{"compound": "gas-phase reaction CH3NCNCH3 → CH3NC + CH3N", "method": "r2SCAN+rVV10//PBE0-D3(BJ)", "remark": "not checked against measurements", "reaction enthalpy at 298 K [kJ/mol]": 335.2}
{"compound": "bare Ru(0001) surface", "system": "reaction MoCp2H2 → MoH(C5H5)2* + H* (MoCp2H2 = bis(cyclopentadienyl)dihydridomolybdenum), surface cell area 1.01 nm²", "method": "r2SCAN+rVV10", "remark": "a structure isn't fully relaxed", "Mo-H distance at the transition state (a bond that the reaction breaks) [Å]": 2.21, "lower bound on the transition state's imaginary frequency [cm-1]": 545}
{"compound": "CaIn", "space_group": "Pm-3m", "method": "PBEsol + Boltzmann transport with electron-phonon scattering", "remark": "the same calculation in r2SCAN missed its lab check on Hall coefficients for a constant mean free path; the lattice has imaginary phonons at 295 K in one or more functionals; the phonons aren't converged", "ordinary weak-field Hall coefficient at 295 K (negative if electron-like) [×10⁻¹⁰ m³/C]": -1.89, "phonon-limited Hall mobility at 295 K [cm²/(V s)]": 9.5}
{"compound": "reaction AlCpCl* → Al(Cp)* + Cl* on Al/Ir-terminated IrAl(110)", "method": "rev-vdW-DF2", "remark": "this method missed its lab check", "activation barrier from the adsorbed reactant [eV]": 1.18}